Simulation summary

r2SCAN meta-GGA predicts that S on O's site in HfZrO4 (Pc) (on the O site with 2 Hf + 1 Zr neighbours at a mean 2.11 Å, net spin 0 μB at charge +4 and 1 μB at charge +3, in a metastable form at charge +4) (remark: it has rearranged away from the named sites; one charge is never the lowest (negative U); the host also self-traps holes; such barriers missed their lab check, and real ones can be far lower) has a ΔE_b for hole capture, q = +3 (classical, from potential energy curves along the configuration coordinate) of 0.15 eV.
HISS gives a bromine-for-oxygen substitution in beta-gallia (on the O site with 3 Ga neighbours at a mean 1.91 Å, net spin 1 μB at charge +2 and 0 μB at charge +1) (remark: one charge is never the lowest (negative U); the carrier changes its orbital on the way; the host also self-traps holes; from an extrapolated curve; such barriers missed their lab check, and real ones can be far lower) a ΔE_b for hole capture, q = +1 (classical, from potential energy curves along the configuration coordinate) of 0.07 eV.
r2SCAN meta-GGA gives interstitial hydrogen adjacent to a fluorine-for-oxygen substitution in alpha-quartz silicon dioxide (net spin 1 μB at charge -1 and 0 μB at charge -2) (remark: it has rearranged away from the named sites; one charge is never the lowest (negative U); the pair isn't bound at some charges; one vibration describes it poorly; such barriers missed their lab check, and real ones can be far lower) a classical electron-capture energy barrier from the crossing of the configuration-coordinate curves, initial charge -1 of 0.11 eV, an electron capture barrier from Marcus theory (initial charge state -1) of 0.08 eV and a hole capture barrier from Marcus theory (initial charge state -2) of 1.71 eV.
HSE06 hybrid DFT gives N on O's site in alpha-Al2O3 (R-3c) (net spin 1 μB at charge +4 and 0 μB at charge +3) (remark: it has rearranged away from the named sites; the same atoms are lower as another defect; an unsure charge correction; such barriers missed their lab check, and real ones can be far lower) a ΔE_b for hole capture, q = +3 (classical, from potential energy curves along the configuration coordinate) of 0.35 eV.
HISS gives substitutional carbon adjacent to substitutional carbon in diamond cubic elemental silicon (Fd3̄m) (net spin 1 μB at charge -1 and 0 μB at charge -2) (remark: the pair isn't bound at some charges; such barriers missed their lab check, and real ones can be far lower) a classical electron-capture energy barrier from the crossing of the configuration-coordinate curves, initial charge -1 of 0.00 eV, an electron capture barrier from Marcus theory (initial charge state -1) of 0.00 eV and a hole capture barrier from Marcus theory (initial charge state -2) of 1.63 eV.
r2SCAN meta-GGA gives a missing oxygen atom adjacent to a sulfur-for-oxygen substitution in monoclinic hafnium dioxide (on the O site with 3 Hf neighbours at a mean 2.08 Å and the O site with 3 Hf neighbours at a mean 2.08 Å, net spin 0 μB at charge +2 and 1 μB at charge +1, in a metastable form at charge +1) (remark: it has rearranged away from the named sites; from an extrapolated curve; such barriers missed their lab check, and real ones can be far lower) a classical electron-capture energy barrier from the crossing of the configuration-coordinate curves, initial charge +2 of 0.01 eV.
HSE06 hybrid DFT gives Pt on Mg's site in MgO (Fm-3m) (net spin 1 μB at charge -1 and 0 μB at charge -2) (remark: the carrier changes its orbital on the way; one vibration describes it poorly; such barriers missed their lab check, and real ones can be far lower) a classical electron-capture energy barrier from the crossing of the configuration-coordinate curves, initial charge -1 of 0.36 eV, an electron capture barrier from Marcus theory (initial charge state -1) of 0.15 eV and a hole capture barrier from Marcus theory (initial charge state -2) of 1.26 eV.
DD-r2SCAN gives a vanadium-for-silicon substitution adjacent to a scandium-for-silicon substitution in 4H-carborundum (on the quasi-cubic site of Si and the quasi-cubic site of Si, net spin 1 μB at charge -1 and 2 μB at charge -2) (remark: the pair isn't bound at some charges; such barriers missed their lab check, and real ones can be far lower) a classical electron-capture energy barrier from the crossing of the configuration-coordinate curves, initial charge -1 of 0.06 eV and an electron capture barrier from Marcus theory (initial charge state -1) of 0.06 eV.